Crystal & Symmetry & System & Functional & Remark & Result \\
\hline
amorphous Si3N4 with 4.3 NH2 and 4.3 NH per nm² & - & F atom (bonded to Si; F-Si 1.60 Å; one of 3 alike) of intact adsorbed SiF4, coverage 0.86 per nm² & PBEsol ΔSCF on r2SCAN+rVV10 geometries & not checked against measurements; one small patch, and a learned potential made the glass; the surface is metastable, as it has a lower form; at best metastable, as a reacted form is lower & ΔE$_B$(F 1s) relative to Si-bonded F in SiF$_4$ gas -4.10 eV \\
w-aluminum nitride & - & complex of an interstitial H atom and a Zr-for-Al substitution (H$_\text{i}$–Zr$_\text{Al}$), in its lowest form at each charge & r²SCAN & not checked against measurements & lowest principal value of the force dipole tensor at defect charge q = 0 (positive when it dilates the crystal) 13.7 eV; second-largest principal component of the elastic dipole tensor for charge state 0 (positive if the defect expands the lattice) 13.9 eV; largest eigenvalue of the defect force-dipole tensor at charge 0 (positive when the defect expands the lattice) 18.2 eV \\
XeF2 adsorbed on a free monolayer of h-BN & - & coverage 0.74 per nm², intact & r2SCAN+rVV10 & not checked against measurements; at best metastable, as a reacted form is lower in r2SCAN+rVV10 & ΔE$_{ads}$ (negative means binding) -0.27 eV \\
clean ruthenium (0001) surface & - & trichloro(cyclopentadienyl)hafnium adsorbed, 1.01 nm² cell & r2SCAN+rVV10 & the adsorbed molecule has a nearly broken bond & Δμ per cell on adsorption (positive for positive end outward) 0.26 e Å; Δφ on adsorption -0.52 eV; ZPE correction to E$_{ads}$ -0.08 eV; harmonic adsorption entropy at 250 °C and 1 bar -209 J/(mol K) \\
SiMe2(NMe2)2 adsorbed on bare Rh(111) & - & coverage 1.01 per nm², intact & vdW-DF2 & the same calculation in r2SCAN+rVV10 missed its lab check & ΔE$_{ads}$ (negative means binding) -0.99 eV \\
H atom transfer from adsorbed CH$_3$CH to the Si-terminated C54-TiSi$_2$(111) surface, leaving CH$_3$C* & - & - & harmonic transition-state theory on r2SCAN+rVV10//rev-vdW-DF2 & the same calculation in rev-vdW-DF2 missed its lab check on barriers & log₁₀ of the forward rate constant k$_f$ (s⁻¹) at 200 °C 7.6; log₁₀ of the forward rate constant k$_f$ (s⁻¹) at 300 °C 8.6; log₁₀ of the forward rate constant k$_f$ (s⁻¹) at 400 °C 9.3; log10 of the backward rate constant in site⁻¹ s⁻¹ at 300 °C and unit coverages 8.3 \\
wurtzite gallium nitride & #186 & complex of an interstitial H atom and a Ga-site vacancy (H$_\text{i}$–V$_\text{Ga}$), net spin 1 μB at charge -1 and 0 μB at charge -2 & r2SCAN + one-dimensional multiphonon theory with HSE06 coupling & other routes probably dominate; depends on where the coupling is taken; such values missed their lab check badly, and real capture can be far faster & σ$_n$(T = 300 K) for direct multiphonon capture of an electron at a defect of charge -1 2.3e-20 cm² \\
interstitial Al in amorphous GeO$_2$ & - & Fermi level at mid-gap & PBEsol on r2SCAN geometries & not checked against measurements; a learned potential made the glass & charge state with the lowest formation energy 1 e \\
amorphous InGaZnO_x (In/Ga/Zn molar ratio 5/1/6) & - & O atom (bonded to 3 In and 1 Zn; 3.56 Å from the defect) at interstitial H (charge -1; as a hydroxyl; nearest metals In at 2.6 Å, In at 2.7 Å, In at 2.7 Å, Zn at 2.8 Å and Ga at 2.9 Å) & LAK on r2SCAN geometries & such values missed their lab check; a learned potential made the glass; metals trap two of the electrons, and in HSE06 such forms are almost never as stable as charge +1; includes a lasting rearrangement of the glass & ¹⁷O C_Q 1.50 MHz \\
dissociation of adsorbed NbI$_3$ into NbI$_2$* and I* on Si-terminated NbSi$_2$(10$\bar{1}$2) & - & - & harmonic transition-state theory on optB88-vdW//rev-vdW-DF2 & the same calculation in rev-vdW-DF2 missed its lab check on barriers; the surface itself rearranges & log₁₀ of the forward rate constant k$_f$ (s⁻¹) at 200 °C 10.0; log₁₀ of the forward rate constant k$_f$ (s⁻¹) at 300 °C 10.5; log₁₀ of the forward rate constant k$_f$ (s⁻¹) at 400 °C 10.8; log10 of the backward rate constant in site⁻¹ s⁻¹ at 300 °C and unit coverages 9.2 \\
aqueous cleavage of the B-O bond of [B(OH)F2-OSiH3]⁻ (a cluster model of borosilicate glass) by H3PO4 & - & 3 further explicit waters, etchant at 1 mol/L, an alternative to the lowest path found, direct path with no adduct & PBE0-D3(BJ)/SMD//B3LYP-D4 & this method missed its lab check & Gibbs free energy barrier at 25 °C (largest rise from the reactants or any preceding minimum) 79.1 kJ/mol \\
amorphous InGaZnO4 & - & Ga atom (neighbours O at 1.85, 1.85 and 1.90 Å; H at 1.60 Å; nearest metal Zn at 3.05 Å; 1.6 Å from the defect) at an O vacancy holding one H (charge +1; as H on metal; the missing O was bonded to 1 Ga and 2 Zn; nearest metals Ga at 1.7 Å, Zn at 2.2 Å, Zn at 2.3 Å, Ga at 3.2 Å and Ga at 3.4 Å) & r²SCAN & not checked against measurements; a learned potential made the glass; without the cell's charged background, about 0.2 eV higher per unit of positive charge; with the core hole its sign may differ & Ga 1s binding energy shift without final-state effects, relative to the Ga average in the defect-free film 0.19 eV; defect-induced initial-state shift in the Ga 1s binding energy of the same atom 0.52 eV \\
Sr–Pt pair (neutral atoms, isolated) & - & lowest electronic state found, the interaction energy over the bare nuclei's repulsion & scalar-relativistic r2SCAN & not checked against measurements; lacks spin-orbit coupling, which matters here & screening function φ(1.8 Å) 6e-05; screening function φ(2 Å) -0.000112; screening function φ(2.2 Å) -0.000195 \\
formation of RhH(SiH$_3$)Cl(CO)$_2$ from RhCl(CO)$_2$ and SiH$_4$ by gas-phase oxidative addition & - & - & r2SCAN-D4//ωB97X-D3(BJ) & the same calculation in ωB97M-V missed its lab check on transition metals' reaction enthalpies & 298 K reaction enthalpy -78.8 kJ/mol \\
amorphous Ga-Zn oxide (Ga:Zn = 1:5) & - & O atom (bonded to 4 Zn; 3.74 Å from the defect) at an O vacancy holding two H (charge +2; as one H on metal and a hydroxyl; the missing O was bonded to 4 Zn; nearest metals Zn at 2.1 Å, Zn at 2.2 Å, Zn at 2.3 Å, Zn at 2.8 Å and Zn at 3.7 Å) & r²SCAN & such values missed their lab check; a learned potential made the glass & ¹⁷O C_Q -3.26 MHz; EFG tensor asymmetry 0.60 \\
Si(111), with one Cl on each top Si atom & - & etch step (*Si)2SiCl2 + Cl(g) → (*Si)SiCl3 + *Si• (Cl• breaking the Si-Si back bond; once the site has reacted with 1 Cl2), 1.15 nm² cell & rev-vdW-DF2//r2SCAN+rVV10 & not checked against measurements; an adsorbed atom starts beneath the surface; includes the strain of a crowded layer; its electronic state is in doubt; other bonds change too; without the halogen atom's spin-orbit coupling & product energy with respect to the separated reactants -2.66 eV \\